DFT results

We ran DFT-r2SCAN on HoGaAl (space group P-6m2) and found that its V/N is 20.1 Å^3/atom. When LiCu3S2 (space group C2/m) is calculated with DFT-HSE06, the computed bandgap energy is 1.41 eV. We ran r²SCAN+rVV10 on CsRb2Bi (space group Fm-3m) and found that its mass per unit volume is 4.73 g/cm^3, its energy relative to the most stable decomposition products is -25 meV/atom and its atomisation energy per atom is 1.77 eV per atom. When Ra2TaMoO6 (space group Fm-3m) is calculated with DFT-r2SCAN, the maximum atomic magnetic moment μ_max is 1.58 Bohr magnetons, the volume magnetization μ0M is 0.00 T and the energy of the lowest non-ferromagnetic order relative to the ferromagnetic state is -104 meV per magnetic atom. When RhIrZn2 (space group R-3m) is calculated with DFT-r2SCAN, the B0 is 212 GPa. We ran r²SCAN+rVV10 on AuInTe2 (space group Pna21) and found that its formation energy from the elements is -0.23 eV per atom. When K2LiRhCl6 (space group Fm-3m) is calculated with DFT-HSE06, the computed Eg (direct) is 2.89 eV. When Cs2ThBr6 (space group P-3m1) is calculated with r²SCAN+rVV10, the V/N is 37.6 Å^3/atom.